Simulation summary

According to r2SCAN+rVV10 on rescaled r2SCAN geometries, the V_B–F complex in titanium diboride [No. 191] (remark: not checked against measurements) has a log₁₀(N_vac/N_host) for a trapped F fraction of 0.5 at T = 100 °C of -48.1, a log₁₀(N_vac/N_host) for a trapped F fraction of 0.5 at T = 400 °C of -26.8 and a log₁₀(N_vac/N_host) for a trapped F fraction of 0.5 at T = 800 °C of -16.9.